First-principles data

Task: estimate the r2SCAN result for rutile GeO2:F (P42/mnm) with F_O on 1.04% of O sites, 7.5×10²⁰ cm⁻³ (neutral dopants arranged periodically, fixed undoped r2SCAN cell, without spin-orbit interaction) (remark: the same calculation in HSE06 missed its lab check).
Answer: computed electron-induced band gap change in the pristine host (jellium model, equal carrier density) 0.001 eV, upward shift of the absorption onset energy (pristine host, same electron density, uniform neutralising background) 1.050 eV, m*_opt (undoped host + jellium, same electron concentration) 0.412 m0 and unscreened plasma energy ħω_p of the undoped host at the same electron density in jellium 1.58 eV

Task: estimate the TASK on r²SCAN geometries result for AlP (F-43m) with Si on 3.12% of the Al sites (7.6×10²⁰ cm⁻³) (periodic array of neutral dopants, at the undoped r2SCAN lattice, no spin-orbit coupling) (remark: the same calculation in HSE06 missed its lab check).
Answer: computed electron-induced band gap change in the pristine host (jellium model, equal carrier density) -0.049 eV, m*_opt (undoped host + jellium, same electron concentration) 0.400 m0 and unscreened plasma energy ħω_p of the undoped host at the same electron density in jellium 1.62 eV

Q: What does TASK on r²SCAN geometries give for MgZnO2 (Pmc2₁) with 3.12% Cl substitution for O (1.3×10²¹ cm⁻³) (ordered alloy, periodic array of neutral dopants, site beside 2 Mg and 2 Zn, at the undoped r2SCAN lattice, site symmetry m, no spin-orbit coupling) (remark: the same calculation in HSE06 missed its lab check; another form is close in energy, and other methods may prefer it)?
A: The computed electron-induced band gap change in the pristine host (jellium model, equal carrier density) is -0.095 eV, the upward shift of the absorption onset energy (pristine host, same electron density, uniform neutralising background) is 0.948 eV, the m*_opt (undoped host + jellium, same electron concentration) is 0.512 m0 and the unscreened plasma energy ħω_p of the undoped host at the same electron density in jellium is 1.89 eV.

Q: What does TASK on r²SCAN geometries give for InAlP2 (P-4m2) with Si on 12.5% of the Al sites (1.4×10²¹ cm⁻³) (ordered alloy, periodic array of neutral dopants, at the undoped r2SCAN lattice, no spin-orbit coupling) (remark: the same calculation in HSE06 missed its lab check; the band edge that is followed isn't the host's outermost in this method)?
A: The computed electron-induced band gap change in the pristine host (jellium model, equal carrier density) is -0.070 eV.

Task: estimate the TASK on r²SCAN geometries result for wurtzite-structure CdSe (P6₃mc) with an In concentration of 1.1×10²¹ cm⁻³, i.e. 6.25% of the Cd replaced (neutral dopants in a periodic supercell, lattice constants fixed at the undoped r2SCAN+rVV10 values, without SOC) (remark: the same calculation in HSE06 missed its lab check).
Answer: computed electron-induced band gap change in the pristine host (jellium model, equal carrier density) -0.087 eV, upward shift of the absorption onset energy (pristine host, same electron density, uniform neutralising background) 1.340 eV, m*_opt (undoped host + jellium, same electron concentration) 0.468 m0 and unscreened plasma energy ħω_p of the undoped host at the same electron density in jellium 1.80 eV

Task: estimate the TASK on r²SCAN geometries result for ZnTe (space group F-43m) doped with N to 1.1×10²¹ cm⁻³ (6.25% substitution of Te) (neutral dopants in a periodic supercell, lattice constants fixed at the undoped r2SCAN+rVV10 values, without SOC) (remark: the same calculation in HSE06 missed its lab check).
Answer: computed energy gap change of the dopant-free host with an equal number of holes in a homogeneous neutralizing background 0.024 eV, optical bandgap increase of the undoped host with as many holes in a homogeneous neutralizing background 0.474 eV, optical mass of the pristine host at the same hole density with compensating jellium 0.542 m0 and unscreened plasma energy of the undoped host at the same hole concentration with a jellium background 1.68 eV

Task: estimate the LAK on r²SCAN geometries result for Ga_Zn-doped Zn2SnO4 (P4122) at 3.12% Zn-site occupancy, 7.7×10²⁰ cm⁻³ (r2SCAN cell dimensions of the dopant-free crystal, periodic neutral dopants on 6-coordinate sites with O ligands, local point group 2, spin-orbit effects excluded) (remark: the same calculation in HSE06 missed its lab check; another form is close in energy, and other methods may prefer it).
Answer: computed electron-induced band gap change in the pristine host (jellium model, equal carrier density) -0.004 eV, upward shift of the absorption onset energy (pristine host, same electron density, uniform neutralising background) 0.940 eV, m*_opt (undoped host + jellium, same electron concentration) 0.399 m0 and unscreened plasma energy ħω_p of the undoped host at the same electron density in jellium 1.63 eV

Task: estimate the LAK on r²SCAN geometries result for cubic SrTiO3 (Pm-3m) with F on 1.23% of the O sites (6.2×10²⁰ cm⁻³) (periodic array of neutral dopants, at the undoped r2SCAN lattice, no spin-orbit coupling) (remark: the same calculation in HSE06 missed its lab check; forms that distort the whole host were lower).
Answer: computed electron-induced band gap change in the pristine host (jellium model, equal carrier density) 0.053 eV, m*_opt (undoped host + jellium, same electron concentration) 0.750 m0 and unscreened plasma energy ħω_p of the undoped host at the same electron density in jellium 1.07 eV